compound & space group & method & remark & calculated bandgap [eV] \\
\hline
Cr2Ti3Nb(PO4)6 & P1 & hybrid DFT (HSE06) & - & 1.36 \\
Co1 H6 Na1 Th1 & F$\bar{4}$3m & hybrid DFT (HSE06) & - & 1.95 \\
AgPdGaO4 & Imma & hybrid DFT (HSE06) & - & 1.24 \\
In2 Ni1 Sc6 & P$\bar{6}$2m & DFT (r2SCAN) & - & 0.00 \\
cubic quadruple perovskite CaMn$_{7}$O$_{12}$ & - & hybrid DFT (HSE06) & - & 0.00 \\
Mo2 O4 Zn1 & Fd$\bar{3}$m & GW (G₀W₀@r²SCAN) & - & 1.99 \\
Cu2 Hg1 I5 & P1 & r²SCAN+rVV10 & - & 0.00 \\
Np1 S3 Tl3 & P2$_{1}$/m & hybrid DFT (HSE06) & - & 0.43 \\
Ag1 F8 Ga1 Sr2 & C2/m & hybrid DFT (HSE06) & - & 4.71 \\
Ba4 La1 O15 Ti5 & C2/m & hybrid DFT (HSE06) & - & 0.00 \\
Mn2 O5 P1 & Pnma & hybrid DFT (HSE06) & - & 2.54 \\
Bi1 Er1 Ge1 O5 & Pbca & hybrid DFT (HSE06) & 4f levels left out & 4.81 \\
kalsilite KAlSiO$_{4}$ & P31c & hybrid DFT (HSE06) & - & 6.34 \\
Ag1 F1 Ni1 O4 S1 & P$\bar{1}$ & hybrid DFT (HSE06) & - & 4.82 \\
Ca2 Na1 O1 Sb1 & P4/mmm & hybrid DFT (HSE06) & - & 1.35 \\
Cs1 Cu1 Na2 S2 & I4/mmm & r²SCAN+rVV10 & - & 2.51 \\
Hf2 Mo1 Sn1 & P4/mmm & DFT (r2SCAN) & - & 0.00 \\
YbAtF & P4/nmm & hybrid DFT (HSE06) & - & 2.63 \\
AgScSe2 & P-421m & hybrid DFT (HSE06) & - & 1.37 \\
Ag1 Ba1 Se6 Sn2 & C2/c & hybrid DFT (HSE06) & - & 0.00 \\
F6 Mg1 Rb2 V1 & Fm$\bar{3}$m & hybrid DFT (HSE06) & - & 4.34 \\
6H-Ba$_{3}$InRu$_{2}$O$_{9}$ & - & hybrid DFT (HSE06) & - & 1.57 \\
O5 Pu1 Rb4 & I4 & DFT (r2SCAN) & - & 1.29 \\
Mo1 Pt2 Rh6 & C2/m & DFT (r2SCAN) & - & 0.00 \\